CdI2-type vanadium diiodide (space group P-3m1, trigonal) (uniaxial [1-100] strain of +3%, laterally clamped) was studied in rVV10, where its computed band gap equals 1.03 eV. KLi2Sb (space group R-3m, rhombohedral) was studied in PBEsol, where its hole mass (harmonic mean over directions) equals 0.292 m_e, its shear modulus (Hill average) equals 14.49 GPa, its Young's modulus (Hill average) equals 34.15 GPa, its elastic constant C11 equals 67.22 GPa and its elastic constant C12 equals 10.01 GPa. Within r2SCAN+D3(BJ)-ATM, GaLuNb2O8 (space group Cm, monoclinic) (remark: doubtful: it includes the strain energy of another functional's geometry) is found to have an energy of mixing from GaNbO4 and LuNbO4 in the C2/m structure of 42.01 meV/atom. B2FeRuSr (space group I-4m2, tetragonal) was studied in LDA (remark: doubtful: it includes the strain energy of another functional's geometry), where its formation energy equals -0.23 eV/atom.